DFT results

r2SCAN+rVV10 run on triclinic C10H8O5 (P-1) finished: single-crystal elastic constant C44 = 7.3 GPa, single-crystal elastic constant C55 = 8.5 GPa, single-crystal elastic constant C66 = 5.3 GPa, single-crystal elastic constant C14 = 1.2 GPa, single-crystal elastic constant C15 = -0.7 GPa, single-crystal elastic constant C16 = -1.3 GPa
r2SCAN run on trigonal NbTiBiO6 (P-31c) finished: average net Bader charge per Bi atom = 2.12 e, average net Bader charge per Ti atom = 2.34 e, average net Bader charge per Nb atom = 2.86 e, average net Bader charge per O atom = -1.22 e